Within r2SCAN+rVV10 shifted to the HSE06 gap, monoclinic Sr3Ce2ZrAs6 (C2/m) is found to have a refractive index for 589 nm light polarised parallel to the b-axis of 2.96, an index of refraction at 4° to the a-axis for a wavelength of 589 nm of 3.02 and a n(589 nm) nearly ⊥ ab of 3.25.
monoclinic Ca8CuAg2 (Cm) was studied in r2SCAN meta-GGA, where its average Bader volume of Ca equals 23.5 Å3, its average Bader volume of Cu equals 57.5 Å3 and its average Bader volume of Ag equals 62.1 Å3.
Within r2SCAN+rVV10, triclinic C16H28Cl2F6P2Pd (P-1) is found to have a mean atomic volume of 9.8 Å3/atom.
Within r2SCAN+rVV10, hexagonal LuAuS2 (P63/mmc) is found to have a shortest Au–S bond length of 2.28 Å and a shortest Lu–S bond length of 2.66 Å.